| Formula | Symmetry | System | Method | Remark | Result |
|---|---|---|---|---|---|
| IrCo | P-6m2 | (1,1) superlattice | WC | not the ground state | magnetic moment per atom 0.82 μ_B/atom |
| Sb2Se3 | - | sheet, two layers, parallel, Se over Sb | revPBE+D3(BJ) | - | IP 5.06 eV |
| K4Ag2AsP | C2/m | 2 + 2 superlattice | r2SCAN | - | atomic volume 28.9 Å³/atom |
| TiSi2C3 | P63mc | - | LDA | - | hole conductivity effective mass (directional harmonic mean) 0.744 m_0 |